| Compound | Space group | Method | Result |
|---|---|---|---|
| C5H5BF4KNO | Pbcm | r²SCAN+rVV10 | mean Bader basin volume (F) 16.2 Å³ |
| cubic NbFeIrGa | F-43m | r²SCAN | mean Bader basin volume (Nb) 12.7 Å³; mean Bader basin volume (Fe) 12.2 Å³; mean Bader basin volume (Ir) 20.5 Å³; mean Bader basin volume (Ga) 12.4 Å³ |
| K2HgPu3O12 | P-1 | r²SCAN+U | mean Bader basin volume (K) 21.9 Å³; mean Bader basin volume (Hg) 20.3 Å³; mean Bader basin volume (Pu) 13.6 Å³; mean Bader basin volume (O) 16.2 Å³ |
| CaAg2HfF8 | Pmmm | r²SCAN | mean Bader basin volume (Ag) 19.5 Å³; mean Bader basin volume (Ca) 11.6 Å³; mean Bader basin volume (Hf) 9.6 Å³; mean Bader basin volume (F) 13.2 Å³ |
| monoclinic C9H9N | P2_1/c | r²SCAN+rVV10 | mean Bader basin volume (C) 11.5 Å³; mean Bader basin volume (H) 6.4 Å³; mean Bader basin volume (N) 14.5 Å³ |
| hexagonal ordered Ta0.5Nb0.5Te2 | P-6m2 | r²SCAN+rVV10 | mean Bader basin volume (Ta) 16.2 Å³; mean Bader basin volume (Nb) 15.9 Å³; mean Bader basin volume (Te) 33.6 Å³ |
| triclinic LiNp4O12 | P-1 | r²SCAN+U | mean Bader basin volume (Li) 3.7 Å³; mean Bader basin volume (Np) 15.0 Å³; mean Bader basin volume (O) 16.1 Å³ |
| monoclinic Au6Zn2In | C2/m | r²SCAN | mean Bader basin volume (Au) 21.7 Å³; mean Bader basin volume (Zn) 12.2 Å³; mean Bader basin volume (In) 17.5 Å³ |
| SrLa2Ir | R-3m | r²SCAN | mean Bader basin volume (Sr) 52.1 Å³; mean Bader basin volume (La) 36.8 Å³; mean Bader basin volume (Ir) 35.8 Å³ |
| tetragonal DyNi2Ge2 | I4/mmm | r²SCAN | mean Bader basin volume (Dy) 16.2 Å³; mean Bader basin volume (Ni) 13.7 Å³; mean Bader basin volume (Ge) 17.7 Å³ |
| K3Cu3As2 | R-3m | r²SCAN | mean Bader basin volume (K) 21.6 Å³; mean Bader basin volume (Cu) 20.2 Å³; mean Bader basin volume (As) 35.0 Å³ |
| tetragonal CuFeCrSe4 | P4_122 | r²SCAN | mean Bader basin volume (Cu) 14.9 Å³; mean Bader basin volume (Fe) 10.5 Å³; mean Bader basin volume (Cr) 10.5 Å³; mean Bader basin volume (Se) 25.0 Å³ |